Simulation summary

hexagonal La2O3 in P-3m1, Ge on La's site, charge 0, spin 1/2, about C3v symmetry, nucleus: La with 7 O at 2.38 to 2.76 Å, 5.22 Å from the atom with the most spin, mean of 3 alike by r2SCAN on HSE06 geometries (remark: this charge is never the stable one; the isotropic part lacks core polarization) → ¹³⁹La isotropic hyperfine coupling constant 9.30 MHz, anisotropic HF constant b of ¹³⁹La (defined by A∥ = a + 2b) 0.19 MHz
SiO2/strained-Si0.75Ge0.25(001) (in-plane lattice constant of Si), Si atom (bonded to 3 Si at 2.38 to 2.41 Å; 0.0 Å from the defect's centre; 0.5 Å into the Si0.75Ge0.25 from the interface) at a Si dangling bond (backed by three Si) (charge -1; 0.5 Å into the Si0.75Ge0.25 from the interface) in a stack by HSE06 ΔSCF (remark: atoms' shifts narrowly missed their lab check; one small model of the interface; the alloy is an ordered stand-in; the frozen core made Si's shifts 12% too large in test molecules) → Si 2p core-level shift (CLS) referenced to the same atom in the defect-free cell -1.54 eV
bare CoSi2(111), ending in a Si-Co-Si trilayer, surface Si atom (bonded to 3 Co and 3 Si, and to F of the adsorbate; 0.1 Å below the adsorbate-free surface's top heavy atom) beside intact adsorbed MoF6, coverage 0.91 per nm² by PBEsol ΔSCF on r2SCAN+rVV10 geometries (remark: its lab check passed, but had no case like this; partly dissociated, with a bond stretched by over 18%; at best metastable, as a reacted form is lower) → BE(Si 2p3/2) relative to the Fermi edge with single-line experimental calibration 100.13 eV, binding energy offset of the silicon 2p3/2 photoemission peak from the substrate's own peak 0.56 eV
polar Pca2₁ phase of ZrO2 with 6.25 cat.% Mg and 12.5 cat.% Nb, fully relaxed, single Zr26Nb4Mg2O64 SQS by HSE06 hybrid DFT (remark: not checked against measurements) → isotropic aggregate bulk modulus, (KV + KR)/2 175 GPa, modulus of rigidity (Hill average) 97 GPa
AlN (aluminum nitride), Hf_Al-Y_Al pair, minimum-energy configuration at every charge state by DD-r2SCAN (remark: not checked against measurements) → lowest principal elastic dipole moment at charge +1 and EF = Ev (positive sign: defect expands the lattice) 25.9 eV, intermediate principal value of the elastic dipole tensor (positive = expansive) for charge state +1, Fermi level at the VBM 28.9 eV, highest elastic dipole principal value for the defect with charge +1, Fermi level at the top of the valence band (expansion positive) 29.2 eV
reaction Co(tmeda)Cl2* → Co(CH3N(CH3)CH2CHN(CH3)CH3)Cl2* + H* on Co(0001), tmeda: tetramethylethylenediamine by harmonic transition-state theory on RPBE//rev-vdW-DF2 (remark: a bond is so stretched that an adsorbate may be little more than its pieces; the barrier may be far too high, as the path may not begin at the reactant's lowest pose; it probably has a faster way to split; further bonds break past the saddle) → log10(k1/s⁻¹), forward step, T = 200 °C -20.8, log10(k1/s⁻¹), forward step, T = 300 °C -15.1, log10(k1/s⁻¹), forward step, T = 400 °C -11.0
amorphous 10:1:1 indium-gallium-zinc oxide, O atom (neighbours In at 2.16 Å (which has 5 O), In at 2.30 Å (6 O), In at 2.30 Å (4 O), In at 2.40 Å (5 O), In at 2.48 Å (5 O); 2.68 Å from the defect) at an O vacancy holding one H (charge 0; as H on metal; the missing O was bonded to 2 In and 1 Ga; nearest metals Ga at 2.1 Å, In at 2.4 Å, In at 2.8 Å, In at 3.2 Å and In at 3.5 Å) by HSE06 on r2SCAN geometries (remark: not checked against measurements; a learned potential made the glass; it may ionize in a larger cell; this form is never the stable one in HSE06) → ¹⁷O a_iso -54.7 MHz, smallest-magnitude principal value of the ¹⁷O hyperfine tensor -46.0 MHz, principal ¹⁷O hyperfine coupling constant of intermediate magnitude -46.3 MHz, largest-magnitude principal component of the oxygen-17 hyperfine interaction -71.8 MHz
amorphous 5:1:6 indium-gallium-zinc oxide, O atom (bonded to 2 In and 2 Zn; 3.41 Å from the defect) at an O vacancy (charge +2; the missing O was bonded to 1 In and 2 Zn; nearest metals In at 2.2 Å, Zn at 2.7 Å, Zn at 2.8 Å, Zn at 2.8 Å and Zn at 3.0 Å) by r2SCAN meta-GGA (remark: not checked against measurements; a learned potential made the glass; includes a lasting rearrangement of the glass; without the cell's charged background, about 0.2 eV higher per unit of positive charge; with the core hole its sign may differ) → initial-state O 1s core-level binding energy shift relative to the O average in the defect-free film -0.09 eV, initial-state O 1s core-level binding energy shift relative to the same atom in the defect-free structure -0.14 eV
Ti-O bond breaking by OH⁻(aq) in TiO2 modeled as a Ti(OH)3-OTi(OH)3 cluster, with 2 extra water molecules treated explicitly, 1 mol L⁻¹ etchant, via hydrolysis by PBE0-D3(BJ)/SMD//B3LYP-D4 (remark: this method missed its lab check; includes the metal's uptake of water; the metal may hold too few waters; forms with a further bridge, which can be much lower, were left out) → Gibbs free energy of association of the separated reactants into the reactant complex at 25 °C -55.2 kJ mol⁻¹, free energy change from the separate reactants to the Ti-O bond-breaking transition state at 25 °C -11.3 kJ mol⁻¹, product-complex free energy at 25 °C, referenced to the free reactants -29.6 kJ mol⁻¹
otherwise hydrogen-terminated Si(110) surface, band of the Si-H stretch of SiH bonded to three Si (one mode per cell) beside the reacting site before the step H2O(g) → OH* + H* (at two bonded surface atoms (bare Si and bare Si)), in-plane cell area of 1.3 nm² by r2SCAN+rVV10 (remark: not checked against measurements) → IIR per cell (E ⊥ surface) 10 km/mol
N2H4(ads) → 2 NH2(ads) on Ir(111) with 7.8 preadsorbed F atoms per nm², in-plane cell area 1.03 nm² by rev-vdW-DF2 (remark: not checked against measurements) → surface reaction energy ΔE, each adsorbate in its own cell -0.12 eV
N on O's site near the interface of monoclinic HfO2(001) on amorphous SiO2, 0.5 Å into the monoclinic HfO2 from interface 2, at a site bonded to 2 Hf + 1 Si by HSE06 hybrid DFT (remark: one site in one model; this method missed its lab check) → Fermi level above the monoclinic HfO2 VBM at which charge states 0 and -1 have equal formation energy 2.14 eV, energy of the monoclinic HfO2 CBM above the (0/-1) defect transition level 3.54 eV, 0/-1 CTL referenced to the VBM of amorphous SiO2 2.75 eV, (0/-1) charge transition level below the CBM of amorphous SiO2 4.72 eV
initially clean Rh(100) after adsorption of 0.9 F atoms per nm², reaction 1/2 F2(g) → F(surface), surface area of 1.15 nm² per cell by RPBE//r2SCAN+rVV10 (remark: r2SCAN+rVV10 missed its lab check) → coverage-averaged reaction energy, 0 → this coverage -2.50 eV
2H-MoS2, Ag_i defect by DD-RSH-CAM (remark: a lower state may be missing; a less sure level; may be too deep; less sure for a partly filled d or f shell; this method missed its lab check) → donor level (+1/0) below Ec 0.12 eV
a-In-Zn-O (cation ratio In:Zn = 5:1), In atom (bonded to 6 O at 2.16 to 2.27 Å), defect-free, melt-quenched sample 3 by LAK on r2SCAN geometries (remark: such values missed their lab check, which had only other elements; a learned potential made the glass) → ¹¹⁵In NMR quadrupolar coupling parameter C_Q 116 MHz
surface reaction SiH2I2* → SiHI2* + H* on CsCl-type RuSi (110), Ru/Si-terminated, carrying 14.4 Si per nm² beforehand, in-plane cell area 0.97 nm² by RPBE//rev-vdW-DF2 (remark: the surface itself rearranges) → reverse barrier referenced to the products adsorbed separately 1.21 eV, apparent activation barrier, referenced to the gas-phase reactant 0.90 eV
clean RuO2(110) surface, ordered monolayer of the thiol C6H6S (R-SH → RS* + H*, R = phenyl, H* on a surface anion), Γ = 2.55 molecules nm⁻², 1/cell by rev-vdW-DF2 (remark: this kind of calculation missed its lab check; r2SCAN+rVV10's magnetism here may be an artefact; such changes were mostly too negative; without spin, though the layer may be magnetic) → work function change upon coating -1.19 eV
Ti-site Be in amorphous Ru50Ti50, averaged over the different sites by PBEsol on r2SCAN geometries (remark: not checked against measurements; a learned potential made the glass; only 1 site gave a value) → substitutional defect formation energy (bulk Be and bulk Ti reservoirs) 0.68 eV
monoclinic ZrO2 in #14, Sc_Zr-Y_Zr pair, charge -1, spin 1/2, about C1 symmetry, nucleus: O with 2 Zr at 2.05 to 2.12 Å and 1 Sc at 2.08 Å, 2.8 Å from the atom with the most spin by HSE06 hybrid DFT (remark: this charge is never the stable one) → integrated p spin density inside the atomic PAW sphere 0.038 electrons
hexagonal wurtzite Al0.67Sc0.33N(0001) slab between the Ti-terminated (111) surfaces of two TiN electrodes shorted together, 8 cation planes thick, ordered alloy with zigzag chains of the rarer cation, rock-salt TiN strained to fit the film, single domain, with Ga in place of all the outermost cations at its top interface by PBEsol on r2SCAN+rVV10 geometries (remark: not checked against measurements; the electrode is strained by up to 5.6%; an interface reacted; carriers spilled into the film in r2SCAN+rVV10, so barriers and fields reflect a pinned band edge, not the interface; such voltages were far off in lab checks, mostly with the wrong sign) → built-in potential at zero displacement field (top minus bottom electron barrier) -1.04 V
amorphous 1:4:1 indium-gallium-zinc oxide, O atom (neighbours In at 2.08 Å (which has 5 O), In at 2.12 Å (5 O), In at 2.12 Å (6 O); 2.32 Å from the defect) at an O vacancy (charge +2; the missing O was bonded to 3 In and 1 Ga; nearest metals In at 2.4 Å, In at 2.5 Å, In at 2.5 Å, Ga at 2.5 Å and Ga at 3.2 Å) by r2SCAN ΔSCF (remark: not checked against measurements; a learned potential made the glass; includes a lasting rearrangement of the glass; without the cell's charged background, about 0.2 eV higher per unit of positive charge) → O 1s core-level binding energy shift relative to the O average in the defect-free film -0.08 eV
SiO2-covered Si(111), Si atom (bonded to 4 O at 1.59 to 1.75 Å; 2.3 Å from the defect's centre; 1.8 Å into the amorphous SiO2 from the interface) at interstitial H (charge +1; 1.4 Å into the amorphous SiO2 from the interface) in a stack by r2SCAN ΔSCF on HSE06 geometries (remark: atoms' shifts narrowly missed their lab check; one small model of the interface; the frozen core made Si's shifts 12% too large in test molecules) → Si 2p core-level shift (CLS) referenced to the same atom in the defect-free cell 1.40 eV
gas-phase reaction CoCp2 + Si(OCH3)(OSiH3)3 → Co(CH3O)Cp + Si(OSiH3)3(cyclo[CHCHCHCHCH]), second reactant: a molecular model of a methoxy group; surface modeled: silica by ωB97M-V//ωB97X-D3(BJ) (remark: not checked against measurements) → heat of reaction ΔH at 298 K 172.9 kJ mol⁻¹, ΔG_rxn (100 °C, 1 bar) 165.0 kJ mol⁻¹, ΔG_rxn (200 °C, 1 bar) 162.5 kJ mol⁻¹, ΔG_rxn (300 °C, 1 bar) 159.9 kJ mol⁻¹, ΔG_rxn (400 °C, 1 bar) 157.2 kJ mol⁻¹
bixbyite-structure Y2O3(111) fluorinated to 3.1 F per nm², ligand transfer F* + SiHCl(CH3)2 → Cl* + SiHF(CH3)2, which hands Cl to a top Y atom (originally bonded to 3 O and 3 F), surface area of 1.94 nm² per cell by ωB97M-V//r2SCAN+rVV10 (remark: not checked against measurements; the reagent may bind far more strongly at the surface's O) → ΔE_ads before reaction (negative if bound) -0.69 eV